Computed values

tetragonal ordered Mg0.5Zn0.5O [P-4m2, #115], +2.4% biaxial strain in the (100) plane
functional: DFT (LDA)
V/N: 12 A^3/atom

orthorhombic VCoTe4 [Cmmm, #65]
functional: SevenNet-0 (machine-learned potential)
V/N: 25 A^3/atom

triclinic SnGeSb2Te5 [P1, #1]
functional: DFT-PBEsol
V/N: 31 A^3/atom

WC-type hafnium monosulfide
functional: SevenNet-0 (machine-learned potential)
V/N: 17 A^3/atom